First-principles data

Q: What does r²SCAN+rVV10 give for the etch step (*CH2)(*O)2SiF + H(g) → (*O)2SiHF + *CH2• (H• breaking the Si-C back bond, from the Si side; CH2 in place of one of the site's O neighbours) on hydroxylated α-cristobalite SiO2(101) with 4.9 single silanols per nm² (1.63 nm² cell)?
A: The q_Bader(Si, reacting atom) at the TS is 3.15 e, the q_Bader(C, reacting atom) at the TS is -1.02 e and the q_Bader(H, reacting atom) at the TS is -0.48 e.